compound & space group & case & functional & result \\
\hline
InCu2GdO4 & P-3m1 & 155Gd Mössbauer spectrum & r2SCAN & Gd IS (vs. SmPd3 source) 0.49 mm/s; Gd quadrupole interaction eQV_zz 7.80 mm/s; EFG V_zz (Gd) 17.7 ×10²¹ V/m²; electric field gradient asymmetry η at the gadolinium nucleus 0.00 \\
Au2GdSi2 & I4/mmm & 155Gd Mössbauer spectrum & r2SCAN & Gd IS (vs. SmPd3 source) 0.71 mm/s; Gd quadrupole interaction eQV_zz 0.05 mm/s; EFG V_zz (Gd) 0.109 ×10²¹ V/m²; electric field gradient asymmetry η at the gadolinium nucleus 0.67 \\
GdYO2 & P63/mmc & 155Gd Mössbauer spectrum & r2SCAN & Gd IS (vs. SmPd3 source) 0.06 mm/s; Gd quadrupole interaction eQV_zz -21.60 mm/s; EFG V_zz (Gd) -49.1 ×10²¹ V/m²; electric field gradient asymmetry η at the gadolinium nucleus 0.01 \\
Al3CuGd3Ge2 & P-62m & 155Gd Mössbauer spectrum & r2SCAN & Gd IS (vs. SmPd3 source) 0.46 mm/s \\
GdFe6Ga6 & Immm & 155Gd Mössbauer spectrum & r2SCAN & Gd IS (vs. SmPd3 source) 0.45 mm/s; Gd quadrupole interaction eQV_zz -3.30 mm/s; EFG V_zz (Gd) -7.51 ×10²¹ V/m²; electric field gradient asymmetry η at the gadolinium nucleus 0.08 \\
Ti3Gd2Ge4 & Pnma & 155Gd Mössbauer spectrum & r2SCAN & Gd IS (vs. SmPd3 source) 0.47 mm/s; Gd quadrupole interaction eQV_zz 1.94 mm/s; EFG V_zz (Gd) 4.42 ×10²¹ V/m²; electric field gradient asymmetry η at the gadolinium nucleus 0.46 \\
GdCu2 & Imma & 155Gd Mössbauer spectrum & r2SCAN & Gd IS (vs. SmPd3 source) 0.17 mm/s; Gd quadrupole interaction eQV_zz -1.21 mm/s; EFG V_zz (Gd) -2.75 ×10²¹ V/m²; electric field gradient asymmetry η at the gadolinium nucleus 0.46 \\
Li6Gd2UN6 & P-31m & 155Gd Mössbauer spectrum & r2SCAN & Gd IS (vs. SmPd3 source) 0.45 mm/s; Gd quadrupole interaction eQV_zz 5.79 mm/s; EFG V_zz (Gd) 13.2 ×10²¹ V/m²; electric field gradient asymmetry η at the gadolinium nucleus 0.00 \\
Gd2SrO4 & Fd-3m & 155Gd Mössbauer spectrum & r2SCAN & Gd IS (vs. SmPd3 source) 0.50 mm/s; Gd quadrupole interaction eQV_zz -7.47 mm/s; EFG V_zz (Gd) -17.0 ×10²¹ V/m²; electric field gradient asymmetry η at the gadolinium nucleus 0.00 \\
GdLaO2Te & I4mm & 155Gd Mössbauer spectrum & r2SCAN & Gd IS (vs. SmPd3 source) 0.54 mm/s; Gd quadrupole interaction eQV_zz 7.89 mm/s; EFG V_zz (Gd) 17.9 ×10²¹ V/m²; electric field gradient asymmetry η at the gadolinium nucleus 0.00 \\